Calculated properties

formula; symmetry; functional; refractive index for 589 nm light polarised parallel to the a-axis; refractive index n along [010] at λ = 589 nm; nc(589 nm)
orthorhombic AlBaNaS₃; Pnma, #62; r2SCAN shifted to the HSE06 gap; 2.12; 2.10; 2.10